Computed values

wurtzite GaN in P63mc, interstitial O, charge -2 / DFT-PBEsol / d(O–N) for the 4th–6th nearest N atoms: 2.50 Å / k_stretch(O–N) for the 4th–6th nearest N: 5.6 eV/Å²